technetium manganese iron germanide (Tc4MnFeGe2) (P4/mmm) / r²SCAN / volume: 13.5 Å3/atom
AlIBr4 (C2) / rev-vdW-DF2 / mass density: 3.69 g/cm^3 / energy above the convex hull of competing phases: 47 meV/atom
TaH (tantalum monohydride) (P42/mmc) / r²SCAN / frequency of the lowest-lying optical mode: 138 cm⁻¹ / highest Γ-point phonon frequency without LO–TO splitting: 1693 cm⁻¹ / ν(H) with the other atoms fixed: 1398 cm⁻¹
PdO2 (palladium(IV) oxide) (Pnnm), temperature: 300 / Boltzmann equation in PET-OMAD (on a structure that the potential relaxed and DFT didn't) / average lattice thermal conductivity at 300 K from the Boltzmann transport equation with a machine-learned potential: 54.30 W/(m·K) / lattice contribution to the thermal conductivity at 300 K, maximum over all directions (Boltzmann transport, machine-learnt potential): 70.40 W/(m·K) / lowest directional lattice thermal conductivity at 300 K from the Boltzmann transport equation with a machine-learning interatomic potential: 45.7 W/(m·K) / lattice thermal conductivity anisotropy ratio κ_max/κ_min at 300 K (BTE, machine-learned potential): 1.54 / mean phonon thermal conductivity κph at 300 K for isotopically pure material (Boltzmann transport, machine-learned force field): 58.40 W/(m·K) / mean relative phonon linewidth at 300 K (BTE, machine-learning potential): 0.5 %
HfSeS2 (P-1) / a calculation of effective masses (r2SCAN on HSE06+D3's structure, without spin-orbit coupling) / energy separation between the VBM and the opposite-spin valence band edge: 0.00 eV
ZrBr (R-3m) / rev-vdW-DF2 / total magnetic moment per atom: 0.00 μB/atom
LiMgPtAl intermetallic (F-43m) / anisotropic Eliashberg theory in PBEsol / superconducting transition temperature from anisotropic Eliashberg theory: 0.0 K
Cd7In2Te10 (C2) / DD-RSH-CAM with spin-orbit coupling / theoretical difference between the lowest direct and fundamental band gaps (E_dir − Eg) in DD-RSH-CAM: 0.00 eV
sodium zinc phosphide (NaZnP) (R3m) / r2SCAN+rVV10 / total magnetic moment per atom: 0.00 μB/atom
HgPbSeS (P3m1) / HSE06+D3 / theoretical band gap Eg: 1.41 eV
YPd2In (Fm-3m) / r²SCAN / solar absorption efficiency of a flat surface: 33 % / plasmonic quality factor −ε1/ε2 at 633 nm: 1.46 / optical reflectivity at a wavelength of 633 nm: 69 % / light transmittance τv of a layer of thickness 10 nm under daylight illumination: 62 % / reflectance contrast between polarisations at 633 nm: 0 points / ratio of the two largest principal plasma energies (smaller/larger): 1
titanium tantalum sulfide (TiTaS4) (P2/m) / r²SCAN / formation energy per atom: -1.35 eV per atom
KBaRu4As4 (Cmmm) / r2SCAN, from the optical spectrum / free-carrier plasma frequency ωp: 3.00 eV
gupeiite (triiron silicide) / r²SCAN / total magnetic moment per atom: 1.64 μB/atom [expt.: saturation moment per atom 1.2 μB (DO3, extrapolated to 0 K)]
calcium lead arsenide (CaPb2As2) (R-3m) / r2SCAN with spin-orbit coupling / Eg (r2SCAN+SOC): 0.09 eV / topological bandgap Eg from r2SCAN: 0.09 eV
calcium platinum oxide (Ca2PtO4) (Cmmm), temperature: 300 / Boltzmann equation in PET-OMAD, on a structure that the potential relaxed and DFT didn't / average lattice thermal conductivity at 300 K from the Boltzmann transport equation with a machine-learned potential: 19.74 W/(m·K) / lattice contribution to the thermal conductivity at 300 K, maximum over all directions (Boltzmann transport, machine-learnt potential): 36.09 W/(m·K) / lowest directional lattice thermal conductivity at 300 K from the Boltzmann transport equation with a machine-learning interatomic potential: 11.52 W/(m·K) / lattice thermal conductivity anisotropy ratio κ_max/κ_min at 300 K (BTE, machine-learned potential): 3.13 / mean phonon thermal conductivity κph at 300 K for isotopically pure material (Boltzmann transport, machine-learned force field): 20.01 W/(m·K) / mean relative phonon linewidth at 300 K (BTE, machine-learning potential): 1.2 %
GeF3 (P21/c) / r²SCAN / formation energy per atom: -2.42 eV per atom
sodium barium iron hydride (Na2BaFeH6) (F-43m) / r²SCAN / mass density: 3.56 g/cm^3 / energy above the convex hull of competing phases: 25 meV/atom / cohesive energy Ec: 2.64 eV per atom
ZnLiB3C3 (C2/m) / r²SCAN / mass density: 3.31 g/cm^3 / energy above the convex hull of competing phases: 121 meV/atom / cohesive energy Ec: 5.64 eV per atom
GaGeS (R-3m) / r²SCAN / mass density: 4.21 g/cm^3 / energy above the convex hull of competing phases: 49 meV/atom / cohesive energy Ec: 3.69 eV per atom
Ba2Sn intermetallic (Fm-3m) / HSE06 / volume: 50.0 Å3/atom
B1 silver(I) chloride / PBE0 / formation energy per atom: -0.61 eV per atom [expt.: formation enthalpy -127.1 kJ/mol (298 K)]
ErGa intermetallic (Cmcm) / r²SCAN / mass density: 8.59 g/cm^3 / energy above the convex hull of competing phases: -45 meV/atom / D(EF): 0.54 per eV per atom
Na2SbBr4 (I4/mmm) / r2SCAN+rVV10 / smallest principal plasma frequency ħω_p: 0.11 eV / solar absorption efficiency of a flat surface: 45 % / plasmonic quality factor −ε1/ε2 at 633 nm: 1.05 / optical reflectivity at a wavelength of 633 nm: 65 %